Formula	Space group	Theory	E_f [eV per atom]
TbAuBi2	P4/nmm, #129	r2SCAN	-0.57